Calculated properties

| Compound | Space group | Functional | Formation enthalpy [eV/atom] | lab value |
|---|---|---|---|---|
| potassium sodium bromide K5NaBr6 | C2/m | r2SCAN+rVV10 | -1.9 | - |
| intermetallic AuGa8 | I4/mmm | DFT (r2SCAN) | 0.1 | - |
| CsCl-type MnHg | Pm-3m | DFT (r2SCAN) | 0.0 | formation enthalpy -1 kcal/mol |
| RbGdP2S6 | P-1 | r2SCAN+rVV10 | -1.1 | - |
| YAsSe | P4/nmm | DFT (r2SCAN) | -1.6 | - |
| intermetallic V12W3Mo | P4/mmm | DFT (r2SCAN) | 0.0 | - |
| francium chloride FrCl3 | Pnma | r2SCAN+rVV10 | -1.3 | - |
| intermetallic Au6ZnIn | Fmmm | DFT (r2SCAN) | -0.1 | - |
| silver gold silicide AgAu5Si | P4/mmm | DFT (r2SCAN) | 0.0 | - |
| calcium copper indium silicide Ca3CuIn3Si2 | P-62m | DFT (r2SCAN) | -0.5 | - |
| iron nickel germanide FeNi12Ge3 | P4/mmm | DFT (r2SCAN) | -0.2 | - |
| (NH4)2Zn5(HPO3)6·4H2O | P-1 | r2SCAN+rVV10 | -1.4 | - |